When Mg3La8 (C2/m) is calculated with r2SCAN, the mean Bader charge (La) is 0.27 e and the mean Bader charge (Mg) is -0.72 e.

We ran r2SCAN on Ba2TaN3 (C2/c) and found that its mean Bader charge (Ba) is 1.42 e, its mean Bader charge (Ta) is 2.32 e and its mean Bader charge (N) is -1.72 e.